Simulation summary

| Crystal | Case | Method | Nearest-neighbour distance from the molecule's Si to surface Cu [angstrom] | Nearest-neighbour distance from the molecule's H to surface Cu [angstrom] | Largest Si-H bond stretch on adsorption [%] | net Bader charge of the adsorbed molecule [e] |
|---|---|---|---|---|---|---|
| pristine Cu(111) | (diisopropylamino)silane adsorbed, supercell area of 0.88 nm² | r²SCAN+rVV10 | 2.34 | 1.61 | 13 | -0.08 |